First-principles data

Zn2TeSe (P-4m2) was studied in B1WC (remark: doubtful: it includes the strain energy of another functional's geometry), where its energy of mixing from ZnTe and ZnSe in the F-43m structure equals 23.79 meV/atom.